formula  space group  method  remark  harmonic mean of the directional hole effective masses [m0]
NaCd2GaO4  I-42m, No. 121  r2SCAN+rVV10  doubtful: it relaxed to a cell whose proportions differ from the given one's by over 8%  0.655